DFT results

compound & system & theory & remark & ΔBE(Zr 3d5/2) vs. the substrate peak [eV] \\
\hline
ZrO2(-111) (monoclinic, hydroxylated, bridging OH at 4.5 nm⁻²) & surface Zr atom (bonded to 6 O; 1.3 Å below the adsorbate-free surface's top heavy atom) beside the adsorbed product of the step O-H* + (O)2Zr(C5H5)(NMe2)* → (O)3Zr(C5H5)* + HNMe2 (earlier: ZrCp(NMe2)3 binds at O-H and loses NMe2 as HNMe2, then the grafted group loses NMe2 as HNMe2 to another O-H), coverage 0.75 per nm² & PBEsol ΔSCF on r2SCAN+rVV10 geometries & its lab check passed, but had no case like this; the product may have lower forms; less sure for a transition metal in a compound & -0.06 \\